r2SCAN+rVV10 predicts that Cu3Co2Ti3 (space group P-62m, hexagonal) has a formation energy of -0.16 eV atom⁻¹.